With r2SCAN meta-GGA, we obtain for Ti$_{2}$Ni$_{5}$Pt in Pbam a V$_{zz}$(Pt) of -13.9 ×10²¹ V/m² and a platinum electric field gradient (EFG) asymmetry parameter of 0.54.